With r2SCAN+rVV10, we obtain for Fe2Rb3Se4 (#62) an average QTAIM charge of Rb of 0.80 e, an average QTAIM charge of Fe of 0.96 e and an average QTAIM charge of Se of -1.08 e.

Calculations on RuIn2 (P4/mmm) with r2SCAN yield an average QTAIM charge of Ru of -0.75 e and an average QTAIM charge of In of 0.38 e.

Calculations on In4Rh2LaSr (#38) with r2SCAN yield an average QTAIM charge of Sr of 1.31 e, an average QTAIM charge of La of 1.39 e, an average QTAIM charge of Rh of -1.18 e and an average QTAIM charge of In of -0.09 e.

With r2SCAN, we obtain for antiperovskite PdMn3N (#221) an average QTAIM charge of Mn of 0.92 e, an average QTAIM charge of Pd of -1.11 e and an average QTAIM charge of N of -1.65 e.

Calculations on AlMgLiF6 (#150) with r2SCAN yield an average QTAIM charge of Li of 0.92 e, an average QTAIM charge of Mg of 1.80 e, an average QTAIM charge of Al of 2.64 e and an average QTAIM charge of F of -0.89 e.

With r2SCAN, we obtain for Er5B2O6F9 (#15) an average QTAIM charge of Er of 2.35 e, an average QTAIM charge of B of 2.42 e, an average QTAIM charge of O of -1.55 e and an average QTAIM charge of F of -0.81 e.

With r2SCAN, we obtain for Mg3VIr4 (P4/mmm) an average QTAIM charge of Mg of 1.62 e, an average QTAIM charge of V of 1.38 e and an average QTAIM charge of Ir of -1.56 e.

With r2SCAN, we obtain for ZrSc8 (#42) an average QTAIM charge of Sc of 0.40 e and an average QTAIM charge of Zr of -2.91 e.

With r2SCAN, we obtain for Al3GaCu4La2 (#115) an average QTAIM charge of La of 1.49 e, an average QTAIM charge of Cu of -1.38 e, an average QTAIM charge of Ga of -0.27 e and an average QTAIM charge of Al of 0.93 e.

Calculations on Al9Ru2Sr (#191) with r2SCAN yield an average QTAIM charge of Sr of 1.39 e, an average QTAIM charge of Ru of -5.36 e and an average QTAIM charge of Al of 1.04 e.

With r2SCAN, we obtain for HoNaRb2F6 (#87) an average QTAIM charge of Rb of 0.91 e, an average QTAIM charge of Na of 0.90 e, an average QTAIM charge of Ho of 2.32 e and an average QTAIM charge of F of -0.84 e.

With r2SCAN+rVV10, we obtain for NiTaTe2 (#14) an average QTAIM charge of Ni of -0.31 e, an average QTAIM charge of Ta of 1.20 e and an average QTAIM charge of Te of -0.45 e.

With r2SCAN+rVV10, we obtain for Sr2HgO2I2 (C2/m) an average QTAIM charge of Sr of 1.59 e, an average QTAIM charge of Hg of 0.78 e, an average QTAIM charge of O of -1.25 e and an average QTAIM charge of I of -0.74 e.

With r2SCAN, we obtain for Be3(AsO4)2·2H2O (#15) an average QTAIM charge of Be of 1.77 e, an average QTAIM charge of H of 0.65 e, an average QTAIM charge of As of 2.89 e and an average QTAIM charge of O of -1.37 e.

Calculations on Co3Mn (#123) with r2SCAN yield an average QTAIM charge of Mn of 0.45 e and an average QTAIM charge of Co of -0.15 e.

With r2SCAN+rVV10, we obtain for C26H14Cl2N2O4 (#2) an average QTAIM charge of C of 0.22 e, an average QTAIM charge of H of 0.18 e, an average QTAIM charge of O of -1.21 e, an average QTAIM charge of N of -1.38 e and an average QTAIM charge of Cl of -0.26 e.

With r2SCAN, we obtain for AlV3C (#63) an average QTAIM charge of V of 0.81 e, an average QTAIM charge of Al of -0.52 e and an average QTAIM charge of C of -1.91 e.

Calculations on PdNi3Ti2ZrAs4 (#6) with r2SCAN yield an average QTAIM charge of Zr of 1.60 e, an average QTAIM charge of Ti of 1.45 e, an average QTAIM charge of Ni of -0.19 e, an average QTAIM charge of Pd of -0.42 e and an average QTAIM charge of As of -0.88 e.

With r2SCAN, we obtain for Ca2HfNbN4 (P2/m) an average QTAIM charge of Ca of 1.39 e, an average QTAIM charge of Hf of 2.31 e, an average QTAIM charge of Nb of 2.21 e and an average QTAIM charge of N of -1.83 e.

Calculations on NiYSi3 (#65) with r2SCAN yield an average QTAIM charge of Y of 1.66 e, an average QTAIM charge of Ni of -1.01 e and an average QTAIM charge of Si of -0.22 e.

With r2SCAN, we obtain for Zn11AuCa (#12) an average QTAIM charge of Ca of 1.37 e, an average QTAIM charge of Au of -1.05 e and an average QTAIM charge of Zn of -0.03 e.

Calculations on Ga5Hf2 (#127) with r2SCAN yield an average QTAIM charge of Hf of 1.17 e and an average QTAIM charge of Ga of -0.47 e.

With r2SCAN, we obtain for ZnBiBaF7 (#14) an average QTAIM charge of Ba of 1.77 e, an average QTAIM charge of Bi of 2.26 e, an average QTAIM charge of Zn of 1.50 e and an average QTAIM charge of F of -0.79 e.

Calculations on In3ZnIr2Ca2 (#8) with r2SCAN yield an average QTAIM charge of Ca of 1.39 e, an average QTAIM charge of Ir of -1.58 e, an average QTAIM charge of Zn of 0.03 e and an average QTAIM charge of In of 0.12 e.

With r2SCAN, we obtain for Ga5Ag3Sr2 (#115) an average QTAIM charge of Sr of 1.40 e, an average QTAIM charge of Ag of -0.50 e and an average QTAIM charge of Ga of -0.26 e.

With r2SCAN, we obtain for Sn5Mg2 (#59) an average QTAIM charge of Mg of 1.49 e and an average QTAIM charge of Sn of -0.59 e.

Calculations on CrTi5 (#65) with r2SCAN yield an average QTAIM charge of Ti of 0.26 e and an average QTAIM charge of Cr of -1.30 e.

Calculations on Al2In3F9 (#167) with r2SCAN yield an average QTAIM charge of In of 0.95 e, an average QTAIM charge of Al of 2.63 e and an average QTAIM charge of F of -0.90 e.

With r2SCAN, we obtain for GaPd8Mg2 (#12) an average QTAIM charge of Mg of 1.60 e, an average QTAIM charge of Pd of -0.48 e and an average QTAIM charge of Ga of 0.67 e.

With r2SCAN+rVV10, we obtain for GaSn4Se6 (Cc) an average QTAIM charge of Ga of 1.05 e, an average QTAIM charge of Sn of 0.95 e and an average QTAIM charge of Se of -0.81 e.

With r2SCAN, we obtain for Cu4YLa (#71) an average QTAIM charge of La of 1.41 e, an average QTAIM charge of Y of 1.69 e and an average QTAIM charge of Cu of -0.77 e.

Calculations on SnPtNb6 (#200) with r2SCAN yield an average QTAIM charge of Nb of 0.50 e, an average QTAIM charge of Pt of -2.00 e and an average QTAIM charge of Sn of -1.02 e.